Calculated properties

reactant complex of the gas-phase reaction HfCp2Cl2 + Si(OH)2(OSiH3)2 → Hf(OSi(OH)(OSiH3)2)CpCl2 + CpH, singlet; second reactant: a molecular model of a geminal silanol; surface modeled: silica; ωB97M-V//ωB97X-D3(BJ) (remark: not checked against measurements); enthalpy relative to the separated reactants at 298 K -42.9 kJ/mol
amorphous In-Zn oxide (In:Zn = 1:2), O atom (bonded to 2 In and 2 Zn; 3.88 Å from the defect) at interstitial H (charge -1; as a hydroxyl; nearest metals Zn at 2.4 Å, Zn at 2.5 Å, In at 2.6 Å, In at 2.6 Å and In at 2.8 Å); LAK on r²SCAN geometries (remark: such values missed their lab check; a learned potential made the glass; it may ionize in a larger cell; metals trap two of the electrons, and in HSE06 such forms are almost never as stable as charge +1; includes a lasting rearrangement of the glass); ¹⁷O quadrupole coupling constant (C_Q) -1.06 MHz
diamond cubic Si in Fd-3m, interstitial Mn, charge 0, spin 3/2, about C3v symmetry, nucleus: Si with 4 Si at 2.32 to 2.38 Å and 1 Mn at 2.48 Å, 2.48 Å from the atom with the most spin; r²SCAN on HSE06 geometries (remark: the isotropic part lacks core polarization); isotropic hyperfine interaction with the ²⁹Si nucleus 2.23 MHz; anisotropic ²⁹Si hyperfine constant b (A∥ = a + 2b) 1.53 MHz
gas-phase reaction CH3NC(CH3)NCH2 → CH3NCCH2 + CH2NH; ωB97M-V//PBE0-D3(BJ) (remark: not checked against measurements); enthalpy of reaction at 298 K 125.0 kJ/mol
amorphous In-Ga-Zn-O (In:Ga:Zn = 3:2:1), O atom (bonded to 3 In and 1 Zn at 1.94 to 2.41 Å), quenched structure 2, no defects; r²SCAN (remark: such values missed their lab check; a learned potential made the glass); ¹⁷O quadrupole coupling constant (C_Q) 2.42 MHz; quadrupolar asymmetry parameter η_Q 0.83
NHNH* dissociation to 2 NH* on Rh(111); r²SCAN+rVV10//rev-vdW-DF2 (remark: not checked against measurements; the slab's lower magnetic state isn't used); ΔE_rxn (species adsorbed separately) -1.88 eV
pseudomorphic Pt/Au(110); rev-vdW-DF2 (remark: the same calculation in r2SCAN+rVV10 missed its lab check on wetting; two layers have merged into one denser, buckled layer); differential formation energy per atom of monolayer 2 (reference: unstrained bulk metal) 0.00 eV; differential formation energy per atom of monolayer 3 (reference: unstrained bulk metal) 0.16 eV
reaction SiH4* → SiH3* + H* on Ni-terminated δ-Ni2Si(100) (axes b < a < c) precovered with 1.9 (EtCp) per nm², slab area 1.57 × 10⁻¹⁴ cm² per cell; r²SCAN+rVV10//rev-vdW-DF2 (remark: the same calculation in rev-vdW-DF2 missed its lab check on clean surfaces' barriers; it may split as it lands); activation barrier relative to the adsorbed reactant 0.02 eV
gas-phase reaction Al(dmamp)3 → Al(dmamp)2 + dmamp, dmamp: 1-dimethylamino-2-methyl-2-propoxo; ωB97M(2)//PBE0-D3(BJ) (remark: not checked against measurements); bond dissociation enthalpy at 298 K 509.2 kJ/mol
amorphous In-Ga-Zn-O (In:Ga:Zn = 2:1:1), Ga atom (neighbours O at 1.91, 1.95, 1.98 and 2.02 Å; H at 1.67 Å; nearest metal Ga at 2.89 Å; 1.67 Å from the defect) at an O vacancy holding one H (charge +1; as H on metal; the missing O was bonded to 2 Ga and 1 Zn; nearest metals Ga at 1.9 Å, Zn at 1.9 Å, Ga at 2.4 Å, Ga at 2.4 Å and Ga at 3.4 Å); LAK on r²SCAN geometries (remark: such values missed their lab check; a learned potential made the glass); NQCC C_Q for Ga-71 6.0 MHz; quadrupolar asymmetry parameter η_Q 0.77
gas-phase dissociation ZnMe2(NH3) → ZnMe2 + NH3; CCSD(T)//ωB97X-D3(BJ) (remark: not checked against measurements); BDE at 0 K 0.29 eV
reaction Ti(N(CH3)2)2* → Ti(N(CH3)2)* + N(CH3)2* on Al-terminated γ-TiAl(110); rev-vdW-DF2 (remark: this method missed its lab check); activation barrier relative to the adsorbed reactant 1.15 eV
gaseous ZnF2, name: zinc difluoride; ωB97M-V//ωB97X-D3(BJ); F 2p contribution to the orbital from which the electron is removed in vertical ionisation 91 %; Zn 3d contribution to the orbital from which the electron is removed in vertical ionisation 8 %; root-mean-square radius of the orbital emptied on vertical ionisation 1.8 angstrom
Fd-3m germanium host with phosphorus impurities at 3.12% occupancy of the Ge site (1.4×10²¹ cm⁻³), regularly spaced neutral dopants, constrained to the pristine r2SCAN cell, no SO coupling, CBM assigned to the L point; HSE06 on r²SCAN geometries (remark: not checked against measurements); number of delocalised electrons contributed per dopant 1
silicon-doped tetragonal-phase HfO₂ (P42/nmc), doping level 6.25% of cation sites, Hf₃₀Si₂O₆₄ SQS supercell, one configuration, matched to the polar phase's (111) plane at -2% biaxial strain, own lowest-energy orientation; r²SCAN (remark: not checked against measurements; the tetragonal cell is distorted, and is tetragonal only on average); smallest pseudocubic lattice constant 5.045 angstrom; middle pseudocubic lattice parameter 5.100 angstrom; longest cell edge in the pseudocubic setting 5.240 angstrom
the reaction TiI4* + AlCl2* → AlCl2I* + TiI3* on Al-terminated Al3Ti(110); rev-vdW-DF2 (remark: this method missed its lab check); E_a relative to separately adsorbed reactants 0.21 eV
the Σ9 (552)/(-1-12)[1-10] asymmetric tilt grain boundary in CsCl-type NiAl; RPBE (remark: not checked against measurements; the cut leaves faces that lie above the crystal's plain ones; may depend on the cell's size); work of separation 2.67 J/m²
InAs:O (F-43m, N_O = 6.6×10²⁰ cm⁻³, 3.7% of As sites), non-SOC calculation, ordered array of charge-neutral dopants, undoped r2SCAN+rVV10 cell parameters; r²SCAN (remark: not checked against measurements; its carriers are neither clearly free nor bound; the conduction band edge is ill-defined); E(lowest split CBM level, doped) − E_CBM(undoped) -0.748 eV; spectral weight of the lowest CBM-derived level 54 %; energy shift on doping of the second-lowest component of the split conduction band minimum 0.581 eV; spectral weight of the second-lowest level formed by splitting of the conduction band edge E_c 41 %
amorphous Si₂N₂O with surface coverages of 1.7 nm⁻² for NH₂, 3.4 nm⁻² for OH and 3.4 nm⁻² for NH, reaction N-H* + BCl3 → N-BCl2* + HCl, 1.18 nm² supercell, gas pressure 10 Pa; transition-state theory on optB88-vdW//r²SCAN+rVV10 (remark: r2SCAN+rVV10 missed its lab check on sticking probabilities; includes a surface proton's move; its edge-sharing tetrahedra may be unusually reactive; one patch of a glass that a learned potential made; the adsorbed by-product has given its proton to another atom; the slab has a lower form; with estimated vibrations); log10 of the net rate per site in s⁻¹ at 150 °C, ignoring competing reactions 4.2; log10 of the net rate per site in s⁻¹ at 250 °C, ignoring competing reactions 4.3; log10 of the net rate per site in s⁻¹ at 350 °C, ignoring competing reactions 4.3; log10 of the net rate per site in s⁻¹ at 450 °C, ignoring competing reactions 4.2
amorphous indium gallium oxide with an atomic In:Ga ratio of 1:1, O atom (neighbours Ga at 1.93 Å (which has 4 O), In at 2.08 Å (5 O), In at 2.22 Å (6 O), In at 2.32 Å (6 O); 2.05 Å from the defect) at an O vacancy (charge +2; the missing O was bonded to 4 In; nearest metals In at 2.1 Å, In at 2.2 Å, In at 2.5 Å, In at 2.7 Å and Ga at 3.7 Å); HSE06 on r²SCAN geometries (remark: such values missed their lab check; a learned potential made the glass; the sign means little, as η is near 1); ¹⁷O quadrupole coupling constant (C_Q) 2.98 MHz; quadrupolar asymmetry parameter η_Q 0.86
Sc–La pair (neutral atoms, isolated), lowest electronic state obtained, classical binary collision, repulsive part of the potential only, scandium on lanthanum at rest, incident energy in the lab frame; scalar-relativistic r²SCAN (remark: not checked against measurements); cross-section for nuclear stopping at an energy of 132 eV 227 eV Å²; cross-section for nuclear stopping at an energy of 397 eV 417 eV Å²; cross-section for nuclear stopping at an energy of 1324 eV 714 eV Å²; cross-section for nuclear stopping at an energy of 3971 eV 1100 eV Å²
a-HfO₂ with an OH site density of 6.7 sites/nm², reaction O-H* + Ru(EtCp)2 → O-Ru(EtCp)* + EtCpH (Ru(EtCp)2 = bis(ethylcyclopentadienyl)ruthenium) at a full inhibitor layer of bis(dimethylamino)dimethylsilane (bound by SiMe2(NMe2)2 + H* → SiC4H12N* + C2H7N; 1.7 per nm²), 1.19 nm² supercell, gas pressure 10 Pa; transition-state theory on HSE06-D3(BJ)//r²SCAN+rVV10 (remark: not checked against measurements; a surface atom is drawn up, over an unknown barrier; an unconfirmed saddle; one patch of a glass that a learned potential made; with estimated vibrations); E_a(from adsorbed state, 250 °C) in the Arrhenius rate law 4.02 eV; log10(k/s⁻¹) from the adsorbed state at 250 °C -26.3; log k_b (base 10, backward reaction, s⁻¹) at 250 °C 8.3; log10 γ (γ = reaction probability per collision) at 250 °C -37.0
a regular Ga-O bond near the interface of amorphous Al2O3 on amorphous InGaZnO4, 2.3 Å into the amorphous InGaZnO4 from interface 1, total charge 0, reaction: among the atoms of Ga-O + HF, a step that breaks Ga-O and O-H and forms O-H; r²SCAN + harmonic transition-state theory (remark: one path at one site in one model; a more direct path may be much lower; only H's modes are counted; no tunnelling; not checked against measurements); ratio of forward rate constants for H and D, k_f(H)/k_f(D), at 125 °C 1.8; ratio of forward rate constants for H and D, k_f(H)/k_f(D), at 400 °C 1.6; H/D KIE for the reverse step at 125 °C 1.9; H/D KIE for the reverse step at 400 °C 1.7
polar orthorhombic (Pca21) HfO₂ with Al on 6.25% of the cation sites and Ta on 6.25% of the cation sites, (001) film, -2% biaxial strain, one Hf₂₈Al₂Ta₂O₆₄ SQS; r²SCAN+rVV10; Z*(Al), mean 3.42 e; Z*(Hf), mean 5.20 e; Z*(Ta), mean 6.11 e; Z*(O), mean -2.57 e